When Fr5CuO2Po (P4/mmm) (+1.5% axial strain in the [110] direction) is calculated with GGA-PBEsol, the V/N is 39.1 A^3/atom.